First-principles data

When an interstitial oxygen impurity at the 104° asymmetrical (2 -3 5)/(-1 0 -1) boundary in NiSi (MnP prototype) (stability rank 1 (of 156 sites, from the most stable down) by ML interatomic potential, 0.79 solute atoms per nm² of area) is calculated with RPBE (remark: not checked against measurements; may depend on the cell's size), the segregation energy relative to the most stable site in bulk NiSi (negative if bound) is -2.71 eV.